Calculated properties

Task: estimate the rev-vdW-DF2 result for B–F bond scission in adsorbed BF on Mo(321) with a B precoverage of 23.4 × 10^14 cm⁻² (periodic surface cell of 1.11 square nanometres) (remark: this method missed its lab check on clean surfaces' barriers; the surface itself rearranges; the layer rearranges into a lower form than its reference; the layer has a lower arrangement that the search missed).
Answer: E_a,rev (from separately adsorbed products) 0.58 eV

Task: estimate the RPBE//rev-vdW-DF2 result for RhCl(PF3)* dissociation into RhCl* and PF3* on N-precovered Rh(111) (6.0 N/nm²) (periodic surface cell of 1.01 square nanometres) (remark: the layer rearranges into a lower form than its reference; the layer has a lower arrangement that the search missed).
Answer: E_a,rev (from separately adsorbed products) 1.28 eV

Q: What does rev-vdW-DF2 give for the elementary step CCHCHCHC(C)CHC* → CCHC(C)CHCHCC* + H* on O-covered Ru(0001) with 3.9 preadsorbed O atoms per nm² (periodic surface cell of 1.02 square nanometres) (remark: this method missed its lab check on clean surfaces' barriers; the layer rearranges into a higher form than its reference, and a lower one may exist)?
A: The E_a,rev (from separately adsorbed products) is 0.69 eV.

Task: estimate the RPBE//rev-vdW-DF2 result for the reaction SiCl4* → SiCl3* + Cl* on Si-terminated tetragonal MoSi2(112) precovered with 3.2 CH per nm² (periodic surface cell of 1.24 square nanometres) (remark: the saddle is mainly another motion than the bond's breaking).
Answer: E_a,rev (from separately adsorbed products) 2.26 eV, transition-state level on the energy profile, with the gas-phase reactant as zero 0.83 eV and change in apparent activation energy relative to the clean surface, both measured from the gas phase -0.53 eV